[r²SCAN] Rh7Sc3As4 [C2/m]: reflectivity for light of wavelength 450 nm = 50 %, reflectivity for light of wavelength 550 nm = 54 %, reflectivity for light of wavelength 633 nm = 54 %, reflectivity for light of wavelength 650 nm = 54 %